When orthorhombic B4 Mn2 W1 (No. 71) is calculated with r²SCAN, the density is 9.37 g/cm³, the energy above competing phases is 37 meV/atom, the cohesive energy is 5.99 eV/atom and the states at Fermi level is 0.29 per eV per atom.

We ran r²SCAN+DMFT at 600 K with a fixed double counting on Nb6Mn6Ge4BAs (P-62m) (double counting: fixed, bands: r2scan, kelvin: 600) and found that its magnetic ions' share of the states at the poorer edge of the gap by DMFT, taken as 0 if there is no gap or a wide band sets it is 0.00 %.

When orthorhombic Cu1 N4 Sc2 Ta1 (No. 42) is calculated with r²SCAN, the net magnetic moment is 0.0 μB per atom.

When tetragonal Ca1 Co2 N2 Na1 (No. 134) (double counting: fixed, bands: r2scan, kelvin: 600) is calculated with r²SCAN+DMFT at 600 K with a fixed double counting, paramagnetic, the paramagnet's gap by DMFT is 0.0 eV, the paramagnet's largest lasting local moment along one axis by DMFT is 1.40 μB and the largest instantaneous local moment along one axis by DMFT is 1.79 μB.